When a Ga atom (bonded to 4 O; 3.27 Å from the defect) at an O vacancy (charge +2; the missing O was bonded to 3 Ga; nearest metals Ga at 1.6 Å, Ga at 2.5 Å, Ga at 2.7 Å, Ga at 3.2 Å and Ga at 3.3 Å) in amorphous Ga$_{2}$O$_{3}$ (a-Ga$_{2}$O$_{3}$) is calculated with DFT (r2SCAN) (remark: not checked against measurements; a learned potential made the glass; without the cell's charged background, about 0.2 eV higher per unit of positive charge; with the core hole its sign may differ), the initial-state contribution to the Ga 1s binding energy shift from the average over Ga atoms in the defect-free film is 0.29 eV and the ΔE$_{B}$(Ga 1s, initial state) with respect to the same site in the defect-free cell is 0.09 eV.
When a Ga atom (bonded to 4 O; 3.29 Å from the defect) at an O vacancy holding one H (charge -1; as H on metal; the missing O was bonded to 1 In and 2 Ga; nearest metals Ga at 1.4 Å, Ga at 1.6 Å, In at 2.4 Å, Ga at 2.8 Å and Ga at 3.4 Å) in amorphous In-Ga oxide (In:Ga = 1:5) is calculated with DFT (r2SCAN) (remark: not checked against measurements; a learned potential made the glass; metals trap two of the electrons, and in HSE06 such forms are almost never as stable as charge +1; without the cell's charged background, about 0.2 eV higher per unit of positive charge; with the core hole its sign may differ), the initial-state contribution to the Ga 1s binding energy shift from the average over Ga atoms in the defect-free film is -0.86 eV and the ΔE$_{B}$(Ga 1s, initial state) with respect to the same site in the defect-free cell is -0.14 eV.